Computed values

the gas-phase ion-pair formation e⁻ + GeH(CF3) → GeH⁺ + CF3⁻ + e⁻ / r²SCAN-D4//ωB97X-D3(BJ) (remark: not checked against measurements) / thermodynamic energy threshold E_thr at 0 K 8.99 eV